Calculated properties

MACE-MPA-0 (machine-learned potential) gives Cr2GeN (space group P63/mmc) a c44 of 46.09 GPa, a ν (Hill average) of 0.278, a polycrystalline longitudinal sound velocity of 5.422 km/s, a v_t (polycrystal) of 3.007 km/s and an elastic Debye temperature θ_D of 451.7 K.